Formula & Space group & Functional & Result \\
\hline
Rh$_3$Cu & I4/mmm & r2SCAN & bulk modulus 249 GPa \\
La$_4$O$_4$Te$_3$ & Amm2 & r2SCAN & hole mass (along a) 0.11 m_e; hole mass (along b) 6.4 m_e; hole mass (along c) 39 m_e \\
SrAg$_5$In$_2$ & Immm & r2SCAN & interband ε2 (0.5 eV) 78; interband ε2 (0.75 eV) 37; interband ε2 (1 eV) 35; interband ε2 (1.25 eV) 30; interband ε2 (1.5 eV) 23; interband ε2 (2 eV) 11 \\
La$_3$Ni$_{13}$B$_2$ & P6/mmm & r2SCAN & log moment slope with log volume 2.42; hydrostatic bulk modulus 150 GPa \\